CdZn4Se2Te3 (space group Cm) | GGA-PBEsol | lowest optical phonon frequency at Γ (imaginary shown as negative) 40.67 cm-1
CaAg4Zn2 (space group I4/mmm) | PET-OMat-S (machine-learned potential) | lowest optical phonon frequency at Γ (imaginary shown as negative) 49.76 cm-1
RuBiO<sub>4</sub> (ruthenium bismuth oxide) (space group No. 14) | r²SCAN | lowest optical phonon frequency at Γ (imaginary shown as negative) 53.85 cm-1
intermetallic Au<sub>8</sub>Zn<sub>2</sub>Sn (space group No. 12) | GGA-PBEsol | lowest optical phonon frequency at Γ (imaginary shown as negative) 32.57 cm-1